Computed values

α-cristobalite SiO2(101) with 4.9 single silanols per nm², band of the umbrella of CH3 bonded to In (2 modes per cell) at the reacting site after the step Hf-O-H* + InMe3 → Hf-O-InMe2* + CH4 (earlier: HfCl4 binds at O-H and loses Cl as HCl, then H2O replaces the grafted group's Cl with OH, releasing HCl (three times)), 1.6 nm² cell / rev-vdW-DF2 (remark: not checked against measurements; the product may have lower forms) / per-cell infrared absorption intensity for light polarized normal to the surface: 0.1 km/mol
amorphous InGaZnO$_{4}$ with 6.9 OH/nm², band of the symmetric Al-C stretch of CH3 bonded to Al (mixed with the rock of CH3 bonded to Al; one mode per cell) at the reacting site before the step O-H* + O-AlMe2* → (O)2AlMe* + CH4 (earlier: AlMe3 monomer binds at O-H and loses Me as CH4), 1.2 nm² per periodic cell / rev-vdW-DF2 (remark: not checked against measurements; one small patch, and a learned potential made the glass) / per-cell infrared absorption intensity for light polarized normal to the surface: 1.5 km/mol
β-Si$_{3}$N$_{4}$(0001) with 6.0 NH$_{2}$/nm² and 6.0 NH/nm², band of the Si-N stretch of NH2 bonded to Si (one mode per cell) at the reacting site after the step N-H* + N-HfCl3* → (N)2HfCl2* + HCl (earlier: HfCl4 binds at N-H and loses Cl as HCl), 1.5 nm² per periodic cell / PBEsol (remark: not checked against measurements; another conformer than in r2SCAN+rVV10; the product may have lower forms) / per-cell infrared absorption intensity for light polarized normal to the surface: 54 km/mol
clean Si0.5Ge0.5(001)-2×1, band of the scissor of SiH2 bonded to C and Si (one mode per cell) at the reacting site after the step SiH3CH3(g) → SiH2CH3* + H* (at the two atoms of one dimer (bare Si and bare Si)), 2.5 nm² cell / r²SCAN+rVV10 (remark: not checked against measurements; the product may have lower forms) / per-cell infrared absorption intensity for light polarized normal to the surface: 1.5 km/mol
adsorbate-free hexagonal La$_{2}$O$_{3}$(0001), band of the torsion of CH3 bonded to N (mixed with the skeletal bend at N bonded to two C and two La; one mode per cell) at the reacting site after the step SiMe3(NMe2) → SiMe3* + NMe2*, 1.2 nm² per periodic cell / PBEsol (remark: not checked against measurements; the product may have lower forms; less sure, as it couples to atoms that were held) / per-cell infrared absorption intensity for light polarized normal to the surface: 0.1 km/mol
clean W(110) surface, band of the symmetric Mo-F stretch of F bonded to Mo and W (mixed with the W-F stretch of F bonded to Mo and W; one mode per cell) at the reacting site after the step MoF6 → MoF5* + F*, 1.1 nm² per periodic cell / r²SCAN+rVV10 (remark: not checked against measurements; the product may have lower forms) / per-cell infrared absorption intensity for light polarized normal to the surface: 2.8 km/mol
otherwise H-covered Si(110), band of the bend of SiH bonded to Ge and two Si (mixed with the wag of PH2 bonded to Ge; 3 modes per cell) at the reacting site after the step PH3(g) → PH2* + H* (at two bonded surface atoms (bare Ge and bare Ge)), 1.3 nm² cell / PBEsol (remark: not checked against measurements; the product may have lower forms; rough, from few k-points) / sum of the two in-plane components of the infrared intensity per cell: 550 km/mol
amorphous HfO$_{2}$ with 6.7 OH/nm², band of the O-H stretch of OH bonded to two Hf (the higher in wavenumber of 2 such; one mode per cell) at the reacting site after the step O-HfCl3* + H2O → O-HfCl2(OH)* + HCl (earlier: HfCl4 binds at O-H and loses Cl as HCl), 1.2 nm² per periodic cell / rev-vdW-DF2 (remark: not checked against measurements; one small patch, and a learned potential made the glass; the product may have lower forms) / per-cell infrared absorption intensity for light polarized normal to the surface: 2.4 km/mol